Q: What does isotropic Eliashberg theory in r2SCAN give for Nb2Te (P4/nmm, No. 129)?
A: The isotropic Eliashberg Tc (r2SCAN) is 9.7 K.